DFT results

| Compound | Symmetry | System | Theory | Remark | Result |
|---|---|---|---|---|---|
| Ru adatom on a free-standing GaSe monolayer containing a single top-layer Se vacancy | - | - | r2SCAN+rVV10 | not checked against measurements; a trap on the path costs more to leave; from below, a trap on the path costs more to leave; the highest hop lies on one face, not in the crossing; assumes that the spin changes freely; leaving the opening costs more | barrier to pass through the sheet from where it lands (from above) 3.00 eV; barrier to pass through the sheet from where it lands (from below) 0.09 eV |
| diamond cubic silicon | - | Hf_{Si}, neutral, Hf relaxed off-center | PBEsol (partly with r2SCAN force constants) + T-matrix and Boltzmann transport | the same calculation in r2SCAN missed its lab check; from a small supercell, whose images affect the defect strongly | lattice thermal conductivity at 300 K (1e17 defects/cm³) 129 W/(m K); lattice thermal conductivity at 300 K (1e18 defects/cm³) 117 W/(m K); lattice thermal conductivity at 300 K (1e19 defects/cm³) 84.3 W/(m K); lattice thermal conductivity at 300 K (1e20 defects/cm³) 38.0 W/(m K) |
| reaction RuCp2* → Ru(Cp)* + (Cp)* on Ru(0001) precovered with 1.9 (Cp) per nm² | - | slab cell with a surface area of 1.59 nm² | r2SCAN+rVV10//rev-vdW-DF2 | the same calculation in rev-vdW-DF2 missed its lab check on clean surfaces' barriers; DFT didn't follow the whole path | activation barrier from the adsorbed reactant 1.29 eV; energy of the transition state relative to the gas-phase reactant 0.53 eV |
| α-quartz silica | - | Hᵢ–Oᵢ complex, spin magnetic moments of 1 and 0 μB in charge states 0 and -1, respectively, metastable in charge state 0 | DD-r2SCAN | such values missed their lab check | vertical emission energy if radiative (electron capture at charge 0) 2.85 eV; vertical photoionization energy (electron release from charge -1) 8.48 eV; vertical emission energy if radiative (hole capture at charge -1) 2.10 eV; vertical photoionization energy (hole release from charge 0) 7.73 eV |
| amorphous In-Ga oxide (In:Ga = 2:1) | - | O atom (bonded to 2 In and 1 Ga; 2.66 Å from the defect) at interstitial H (charge +1; as a hydroxyl; nearest metals In at 2.6 Å, In at 2.6 Å, In at 2.9 Å, In at 3.2 Å and Ga at 3.4 Å) | HSE06 on r2SCAN geometries | such values missed their lab check; a learned potential made the glass | quadrupole coupling C_Q of ¹⁷O 4.87 MHz |
| gas-phase reaction e + SbHF₂ → SbHF + F⁺ + 2e | - | - | r2SCAN-D4//ωB97X-D3(BJ) | not checked against measurements | thermochemical threshold energy at 0 K 22.15 eV |
| 4H-SiC | P63mc | P on C's site, 4H polytype, quasi-cubic (k) C site, charge +1, no free-carrier scattering, averaged over directions | PBEsol (partly with r2SCAN force constants) + T-matrix and Boltzmann transport | the same calculation in r2SCAN missed its lab check on dopants that give free carriers; the defect's scattering is probably a little low | threshold defect concentration (lowering the lattice thermal conductivity at 300 K by 10%) 1.2e+19 cm⁻³; threshold defect concentration (lowering the lattice thermal conductivity at 300 K by 50%) 2.8e+20 cm⁻³ |
| dissociative attachment process e + GaF₃(CO) → F⁻ + GaF₂(CO) in the gas phase | - | - | CCSD(T)//ωB97X-D3(BJ) | not checked against measurements | thermochemical threshold energy at 0 K 2.21 eV |
| 3C-SiC (space group F-43m) with 1.56% of the Si atoms replaced by As (7.6×10²⁰ cm⁻³) | - | periodically repeated neutral dopants, lattice constants fixed at the undoped r2SCAN values, no SOC | TASK on r2SCAN geometries | not checked against measurements | Fermi level above the conduction band edge 0.446 eV |
| bare amorphous InGaZnO₄ substrate | - | N atom (bonded to 2 C and Hf, and to Ga of the surface) of intact adsorbed Hf(NMe2)4, adsorbed at an areal density of 0.86/nm² | PBEsol ΔSCF on r2SCAN+rVV10 geometries | its lab check passed, but had no case like this; one small patch, and a learned potential made the glass; partly dissociated, with a bond stretched by over 18% | core-level N 1s binding energy (from the vacuum level of the adsorbate-free surface, calibrated to one measured line) 404.18 eV |
| Al(Me-amd)(CH₃)* → Al(Me-amd)* + CH₃* on the Al/Rh-terminated RhAl(110) surface | - | Me-amd: N,N'-dimethylacetamidinate | harmonic transition-state theory on rev-vdW-DF2 | this method missed its lab check on barriers | log10 of the forward rate constant in s⁻¹ (200 °C) 5.9; log10 of the forward rate constant in s⁻¹ (300 °C) 7.3; log10 of the forward rate constant in s⁻¹ (400 °C) 8.2; log10 of the backward rate constant in s⁻¹ (300 °C, per site at unit coverages) 6.9 |
| gaseous GaEt | - | name: ethylgallium | PBE0-D3(BJ)//ωB97X-D3(BJ) | - | vertical ionization energy 7.48 eV |
| F at the Cu/TaN coincidence phase boundary, (111) plane of Cu against the Ta-terminated (0001) plane of WC-type TaN | - | Γ = 1/0.66 atoms/nm², 4:3 interface supercell, twisted by 30°, TaN lattice strained -0.6% and -0.6% | RPBE | not checked against measurements; an idealized interface, with no sites tried inside the TaN; the two sides sheared, so it depends on the coverage | segregation energy from a substitutional site in bulk Cu (negative if bound) (most stable site) -0.80 eV |
| a-In-Zn-O (cation ratio In:Zn = 1:1) | - | O atom (bonded to 1 In and 3 Zn; 3.26 Å from the defect) at interstitial H (charge +1; as a hydroxyl; nearest metals Zn at 2.4 Å, In at 2.5 Å, Zn at 2.6 Å, In at 2.7 Å and Zn at 2.7 Å) | r2SCAN | not checked against measurements; a learned potential made the glass; includes a lasting rearrangement of the glass; without the cell's charged background, about 0.2 eV higher per unit of positive charge; with the core hole its sign may differ | initial-state O 1s binding-energy shift (relative to its element's mean in the defect-free film) 0.43 eV; initial-state O 1s binding-energy shift (relative to the same atom without the defect) 0.26 eV |
| gas-phase dissociative ionization e⁻ + PMe2Ph → PMePh⁺ + CH3 + 2 e⁻ | - | - | B2GP-PLYP-D3(BJ)//ωB97X-D3(BJ) | not checked against measurements | thermochemical threshold energy at 0 K 10.01 eV |
| isolated Mo⁰–Pt⁰ atom pair | - | state: lowest found, energy reference: free atoms | scalar-relativistic PBE0 | not checked against measurements | interaction energy (0.35 Å apart) 10916.0 eV; interaction energy (0.4 Å apart) 7495.3 eV; interaction energy (0.45 Å apart) 5220.5 eV; interaction energy (0.5 Å apart) 3700.0 eV; interaction energy (0.6 Å apart) 2003.8 eV; interaction energy (0.7 Å apart) 1158.2 eV |
| LiMg₂Tl | No. 225 | geometry optimized at the r²SCAN level | r2SCAN + spin-orbit coupling | the lattice has imaginary phonons at 295 K in one or more functionals | ballistic conductance per area (across the (001) plane) 0.278 ×10¹⁵ S/m²; ballistic conductance per area (across the (110) plane) 0.290 ×10¹⁵ S/m²; ballistic conductance per area (across the (111) plane) 0.285 ×10¹⁵ S/m² |
| Al₂O₃/Ga-terminated GaAs(001) | - | Ga atom (bonded to 1 H at 1.58 Å, 1 O at 1.93 Å and 2 As at 2.41 to 2.44 Å; 0.8 Å into the GaAs from the interface) in a stack | r2SCAN ΔSCF on HSE06 geometries | atoms' shifts narrowly missed their lab check; one small model of the interface | core-level Ga 2p binding-energy shift (relative to the mean line inside the GaAs) -0.08 eV |
| β-Si₃N₄(0001), surface coverage 6.0 NH₂ nm⁻² and 6.0 NH nm⁻² | - | reaction N-Ti(NMe2)3* + NH3 → N-Ti(NH2)(NMe2)2* + HNMe2 (co-reactant's ligand exchange; following N-H* + Ti(NMe2)4 → N-Ti(NMe2)3* + HNMe2; the grafted Ti is bonded to one NH of the surface), in-plane supercell area 1.50 nm² | RPBE//r2SCAN+rVV10 | r2SCAN+rVV10 missed its lab check on barriers; includes a rearrangement after desorption | overall barrier (largest rise from any state to a later one, desorption included) 1.01 eV |
| bare Pt(111) | - | tricarbonyl(trimethylenemethane)ruthenium adsorbed on a full inhibitor layer of (dimethylamino)trimethylsilane (bound by SiMe3(NMe2) → SiC5H14N* + ½ H2; 1.8 per nm²), less one molecule per cell,, 1.67 nm² cell | transition-state theory on rev-vdW-DF2//r2SCAN+rVV10 | not checked against measurements; with estimated vibrations | Arrhenius activation energy of molecular desorption (250 °C) 3.42 eV; log10 of the rate constant of molecular desorption in s⁻¹ (150 °C) -21.9; log10 of the rate constant of molecular desorption in s⁻¹ (250 °C) -14.1; log10 of the rate constant of molecular desorption in s⁻¹ (350 °C) -8.8 |
| unsupported monoclinic θ-Al₂O₃(001) film (C2/m, 7 cation layers) | - | bare slab, Miller indices for a 11.8 × 2.9 × 5.6 Å cell | r2SCAN+rVV10 | not checked against measurements | mean bond length in cation layer 7 (counted from the face with the higher vacuum level) 1.777 Å |
| hydrogen-covered AlN(0001) | - | reaction GaCl3(g) + H* → GaCl2* + HCl(g) (exchange with a surface group; the molecule's Cl atom bonds to the surface group's H atom, and the rest of the molecule stays on the surface) at a surface Al atom, fractional H surface coverage 0.75, slab supercell with 1.00 nm² surface area per side | r2SCAN+rVV10 | - | zero-point correction to the activation barrier (from the adsorbed state) -0.09 eV; zero-point correction to the transition-state energy (relative to the separated reactants) -0.05 eV; zero-point correction to the adsorption energy before reaction 0.04 eV |
| amorphous HfO₂ sandwiched between TiN(001) electrodes with 5.2 additional O atoms/nm² | - | model's 3 O atoms bonded to one Hf and one Ti in the amorphous HfO2 in a stack | PBEsol on r2SCAN geometries | atoms' shifts narrowly missed their lab check; one small model of the interface; the stack has a lower, rebuilt form; the shift's zero is unsure by a few tenths of an eV | mean initial-state O 1s binding-energy shift (relative to the mean line 3 to 5.5 Å from the metal in the amorphous HfO2) 0.18 eV; lowest initial-state O 1s binding-energy shift (relative to the mean line 3 to 5.5 Å from the metal in the amorphous HfO2) 0.11 eV; highest initial-state O 1s binding-energy shift (relative to the mean line 3 to 5.5 Å from the metal in the amorphous HfO2) 0.23 eV |
| hydrogen at a Σ19 [11̄0](116) symmetrical tilt grain boundary in body-centered cubic molybdenum | - | interstitial occupancy, solute areal density of 1.63×10¹⁴ cm⁻² | LAK + Landauer transport | the same calculation in r2SCAN missed its lab check on pure metals' clean boundaries; may not be converged | specific resistance added to the clean boundary's -0.026 fΩ m²; specific resistance 0.871 fΩ m²; mean electron reflection probability 50.9 %; Landauer conductance per area 0.5845 ×10¹⁵ S/m² |